Simulation summary

Crystal; Space group; Method; Remark; Density of electronic states g(E) within roughly 0.4 eV on either side of the Fermi level [states/eV per atom]
AlBa6Cu3Ga20; No. 21; PBEsol; doubtful; 0.351